Computed values

Q: What does DFT-PBEsol give for Zr2Ag2Mg3Sn [Fmmm] (on the lattice of Zr2Ag2In3Sn)?
A: The density of states within about 0.2 eV of the Fermi energy is 0.649 states/eV per atom.

Task: estimate the SCAN result for tetragonal Ag2Mg3P2Te [P4/mmm].
Answer: density of states within about 0.2 eV of the Fermi energy 0.406 states/eV per atom

Task: estimate the SCAN+rVV10 result for cubic perovskite NbBaO3 [Pm-3m].
Answer: density of states within about 0.2 eV of the Fermi energy 0.249 states/eV per atom

Task: estimate the DFT-PBEsol result for hexagonal AuZr4C2As [P-6m2] (at the lattice parameters of Ti4AuC2As).
Answer: density of states within about 0.2 eV of the Fermi energy 0.508 states/eV per atom